Computed values

| formula | symmetry | case | functional | remark | result |
|---|---|---|---|---|---|
| Si(100)(2×1) with H–Si–Si–H dimers after replacement of H by Cl to a coverage of 3.4 × 10¹⁴ atoms/cm² | - | recoil ejection of Cl from the surface, chlorine at the very top of the slab, attached through 1 Cl–Si bond, recoiling perpendicularly outward, 0 K, 1.18 nm² cell | HSE06 on r2SCAN geometries | the same calculation in r2SCAN missed its lab check on differences between elements' cohesive energies | frozen-atom removal energy (to take neutral Cl far away with every atom frozen) 4.12 eV |
| porous organosilicate glass (SiCOH) with a CH3:Si ratio of 2:3 (Si27C18O45H54 model) | - | reaction Si-CH3 + HCl → Si-Cl + CH4 of one molecule with one Si-CH3 bond, product of attack on Si (linked to 3 O, 1 C) with C leaving (linked to 3 H, 1 Si, at 110°/110°/112° to the bond), for one representative linkage of 1.83 Å | r2SCAN+rVV10 | the glass is a bond-switching model | distance from the attacked Si to the molecule's Cl 2.03 Å |
| gas-phase oxidative addition Mo(CH2CHCH2)Cp(CO) + Si2H6 → Mo(CH2CHCH2)(SiH3)2Cp(CO) | - | - | PBE0-D3(BJ)//ωB97X-D3(BJ) | the same calculation in ωB97M-V missed its lab check on activation energies; part of the path wasn't followed, so the barrier may be higher | transition-state enthalpy at 298 K (relative to the separated reactants, singlet path, step 2 of 2) -132.6 kJ/mol |
| gas-phase reaction SiH3CH3 → SiHCH3 + H2 | - | - | ωB97M-V//PBE0-D3(BJ) | not checked against measurements | reaction enthalpy at 298 K 233.0 kJ/mol |
| amorphous In-Ga-Zn oxide (In:Ga:Zn = 5:1:3) | - | O atom (neighbours Ga at 1.97 Å (which has 6 O), In at 2.10 Å (6 O), In at 2.11 Å (6 O), In at 2.40 Å (5 O)), defect-free, quenched sample 4, 1 eV broadening, energy scale calibrated to ZnO's measured peak | r2SCAN with half a core hole | such values missed their lab check; a learned potential made the glass | onset of the O K-edge absorption (where the cross-section reaches 0.25 Mb) 531.77 eV; centroid of the O K-edge absorption (over 528 to 548 eV) 538.80 eV; peak energy of the O K-edge absorption (1st of 2 peaks) 534.1 eV; peak energy of the O K-edge absorption (2nd of 2 peaks) 540.2 eV |
| platinum | #225 | 1/6[11-2](111) slip, ε∥ = +2% (biaxial, in-plane, tension positive) | r2SCAN | not checked against measurements | unstable stacking fault energy (relaxed only along the normal) 422 mJ/m²; fraction of the slip at the energy's maximum (relaxed only along the normal) 0.8; greatest restoring stress (relaxed only along the normal) 5.57 GPa; fault energy after the whole slip (relaxed only along the normal) 410 mJ/m² |
| gas-phase reaction Al(CH3CH(CH3)O)I2 → AlI2 + CH3CH(CH3)O | - | - | RPBE//PBE0-D3(BJ) | not checked against measurements | reaction enthalpy at 298 K 387.5 kJ/mol |
| tantalum adatom on tungsten (110) | - | - | transition-state theory on PBEsol with r2SCAN+rVV10's prefactor | the same calculation in r2SCAN+rVV10 missed its lab check on barriers | rate per path of hopping in the easiest direction (25 °C) 0.29 s⁻¹; rate per path of hopping in the easiest direction (100 °C) 100 s⁻¹; rate per path of hopping in the easiest direction (250 °C) 83000 s⁻¹; rate per path of hopping in the easiest direction (400 °C) 3.4e+06 s⁻¹ |
| amorphous HfO2 with 6.7 OH per 100 Å² of surface | - | reaction O-H* + HfCp(NMe2)3 → O-Hf(C5H5)(NMe2)2* + HNMe2 (HfCp(NMe2)3 = (cyclopentadienyl)tris(dimethylamido)hafnium) at a full inhibitor layer of pivalic acid (bound by tBuCOOH + OH* → C5H9O2* + H2O; 3.3 per nm²), 1.19 nm² supercell | HSE06-D3(BJ)//r2SCAN+rVV10 | not checked against measurements; a surface atom is drawn up, over an unknown barrier; an unconfirmed saddle; one patch of a glass that a learned potential made | transition-state energy (relative to the separated reactants) 2.04 eV; activation barrier (from the adsorbed state) 2.73 eV; shift of the transition-state energy by the inhibitor (inhibited less uninhibited surface, each at its best site) 3.79 eV |
| La/Cl co-substituted anatase TiO2 with 1 La on the Ti sublattice and 1 Cl on the O sublattice per 8 f.u. | - | lowest-energy configuration found, zero stress, space group Cm, ideal anatase axes with a ≤ b | PBEsol on r2SCAN+rVV10 geometries | not checked against measurements; the anatase cell is partly reconstructed; its symmetry isn't settled | mean Born effective charge of La along a 4.60 e; mean Born effective charge of La along b 4.39 e; mean Born effective charge of La along c 4.33 e; mean Born effective charge of Ti along a 6.22 e; mean Born effective charge of Ti along b 5.17 e; mean Born effective charge of Ti along c 5.32 e |
| the reaction Si2H6* → SiH3SiH2* + H* on Mo(110) precovered with 5.3 Cl per nm² | - | 1.12 nm² cell | optB88-vdW//rev-vdW-DF2 | not checked against measurements; an adsorbate has partly split; it may split as it lands; the layer rearranges into a higher form than its reference, and a lower one may exist; an adsorbed state may be short-lived | reaction energy (each species adsorbed separately) 0.15 eV |
| isolated slab with 8 metal-atom layers built from bulk ferroelectric Pca21 Hf0.5Zr0.5O2 in the (011) orientation | - | polar c axis, layer-by-layer Hf/Zr ordering, coverage of 2 H2O on each face with 1 H⁺ relocated from the positive to the negative face, both per 37 Å² | one-shot HSE06 on r2SCAN+rVV10 orbitals and geometries | not checked against measurements; rough, as the bare film leaves this phase | energy change from the bare film (per cell, taking up H2O, negative if favorable) -4.553 eV |
| anatase-phase TiO2 | - | space group I41/amd, zero stress, ideal anatase axes with a ≤ b | r2SCAN+rVV10 | this method missed its lab check | soft-mode frequency along a 239 cm-1; soft-mode frequency along b 239 cm-1; soft-mode frequency along c 340 cm-1; soft-mode share of the ionic permittivity along a 0.82; soft-mode share of the ionic permittivity along b 0.82; soft-mode share of the ionic permittivity along c 1 |
| amorphous Si3N4 with 4.3 NH2 and 4.3 NH per nm² | - | tetrakis(dimethylamido)molybdenum adsorbed, 1.16 nm² cell, gas at 10 Pa | transition-state theory on ωB97M-V//r2SCAN+rVV10 | not checked against measurements; one patch of a glass that a learned potential made; the reference surface relaxed to a lower form; the slab has a lower form | log10 of the equilibrium fractional coverage by the intact molecule, ignoring reactions (250 °C) -6.3 |
| amorphous SiO2 with 4.1 OH per 100 Å² of surface | - | trimethylamine adsorbed, 1.45 nm² supercell | HSE06-D3(BJ)//r2SCAN+rVV10 | not checked against measurements; one patch of a glass that a learned potential made; the slab has a lower form | molecular adsorption energy (negative if bound) -1.04 eV |
| reaction Ti(N(CH3)2)2Cl2(g) + 3/2 [AlI3]2(g) + 7/2 H2(g) → TiAl(s) + 2 AlCl(g) + 2 CH3NCH2(g) + 9 HI(g) | - | - | CCSD(T) with measured sublimation enthalpies and rev-vdW-DF2's formation energy of the solid | - | reaction enthalpy at 298 K 15.80 eV |